DFT results

With PBEsol, we obtain for a neutral Ru vacancy defect in Rh4RuV3 (Amm2, no. 38) (32-atom simulation cell) a density of states within about 0.4 eV of the Fermi level of 1.049 states/eV per atom, a spin polarisation near the Fermi level of 0.83 %, a net spin moment of the cell of 0.697 μB and a largest spin moment on one atom of 0.214 μB.
Calculations on Sn substituting for Sb (site 2 of 2) in B5P2AsSb2 (R3m) (1 in 6) with LAK (remark: doubtful) yield a net spin moment of the cell of 0.221 μB and a largest spin moment on one atom of 0.029 μB.
With SOGGA, we obtain for the (101) surface of Ba4AgIn (P4/mmm) (15.9 Å film) a density of states within about 0.2 eV of the Fermi level of 1.173 states/eV per atom.
With r2SCAN, we obtain for a neutral Ag vacancy defect in Ag4PdSr (F-43m, no. 216) (24-atom simulation cell) a mean outward shift of the defect site's first shell of neighbours of 0.015 Å and a largest shift of a host atom of 0.241 Å.
Calculations on the (001) surface of MnPd4 (I4/m) (7.8 Å film) with vdW-DF-C09 (remark: not the ground state) yield a net magnetic moment of 0.96 μB/atom.
Calculations on a neutral Mo vacancy defect (site 2 of 3) in Rh5Mo3 (Amm2, no. 38) (32-atom cell, Mo-rich growth conditions) with PBEsol yield a formation energy of 2.33 eV.
Calculations on CoSn8 (P31m) with PBEsol yield a density of states within about 0.4 eV of the Fermi level of 0.582 states/eV per atom.
Calculations on Pb substituting for Al in CoAl2 (P4/mmm) (1 in 16) with r2SCAN yield a lattice constant a of 4.121 Å, a lattice constant c of 2.656 Å, a mean distance from the doped site to its 10 nearest neighbours of 2.773 Å and a change in volume per atom of 2.825 %.